DFT results

| Compound | System | Method | Remark | Infrared intensity (per cell, field normal to the surface) [km/mol] |
|---|---|---|---|---|
| (101) surface of α-cristobalite SiO$_{2}$ with 4.9 Q³ silanols/nm² | band of the symmetric C-H stretch of CH2 bonded to C and N (mixed with the symmetric C-H stretch of CH3 bonded to C; one mode per cell) at the reacting site after the step O-H* + SiMe3(NEt2) → O-SiMe2(NEt2)* + CH4, in-plane cell area of 1.6 nm² | rev-vdW-DF2 | not checked against measurements; the product may have lower forms | 0.8 |